When monoclinic NaLi7O4 in Cm, monoclinic (-0.5% equibiaxial strain in (010)) is calculated with DFT-PBEsol, the cell volume per atom is 8.8 Å³ per atom.

We ran DFT-PBEsol on orthorhombic SnZrTi2O8 in Pmm2, orthorhombic (pressure: 6 GPa) and found that its unit-cell edge length a is 3.434 Å, its cell parameter along the b axis is 3.458 Å, its unit-cell edge length c is 10.26 Å, its ρ_calc is 5.910 g/cc, its mean nearest-neighbor separation is 1.966 Å and its shortest center-to-vertex distance in the Sn coordination polyhedron is 2.001 Å.

When LuVS4 in I41/amd is calculated with DFT-PBEsol, the theoretical direct band gap is 0.651 eV.

We ran DFT-PBEsol on hexagonal MnPd3B2C2 in P-6m2, hexagonal and found that its magnetic moment per atom is 0.21 Bohr magnetons per atom.

We ran PBE+D3(BJ) on monoclinic BiSbSeTe2 in Cm, monoclinic (+2% equibiaxial strain in (001)) and found that its cell volume per atom is 31.5 Å³ per atom.

We ran vdW-DF2 on trigonal PdAu6AgIn2 in P3m1, trigonal (pressure: 4 GPa) (remark: doubtful) and found that its electronic DOS in a window of about ±0.2 eV centered on the Fermi energy is 0.323 states/eV per atom.

We ran DFT-PBE on orthorhombic InAlAsBi in Pmm2, orthorhombic (remark: without LO-TO splitting) and found that its highest-frequency Γ mode without LO–TO splitting is 302 cm-1.

When hexagonal WMoRu6 in P-6m2, hexagonal (uniaxial [1-100] strain of -0.75%) is calculated with DFT-PBE, the unit-cell edge length a is 5.471 Å, the unit-cell edge length c is 4.367 Å, the ρ_calc is 12.94 g/cc, the mean nearest-neighbor separation is 2.696 Å, the shortest center-to-vertex distance in the Ru coordination polyhedron is 2.695 Å and the longest Ru bond length in the first coordination shell is 2.766 Å.

When tetragonal RbNaPb2F6 in P4/mmm, tetragonal is calculated with DFT (LDA), the lowest zone-centre optic mode frequency (negative when imaginary) is -115.7 cm-1.

When rhombohedral Zn2SnSiO6 in R3, rhombohedral ((0001) plane strained biaxially by +2.4%, remaining dimensions unchanged) is calculated with DFT-r2SCAN, the theoretical direct band gap is 2.829 eV.

We ran DFT-PBEsol on tetragonal Co2ZrSi2 in I4/mmm, tetragonal and found that its E_form is -0.89 eV/atom.

We ran PW91 on MoReTe4 in P-6m2 and found that its electronic DOS in a window of about ±0.2 eV centered on the Fermi energy is 0.619 states/eV per atom, its spin polarization near the Fermi level is 13.88 % and its largest atomic spin magnetic moment is 0.282 μB.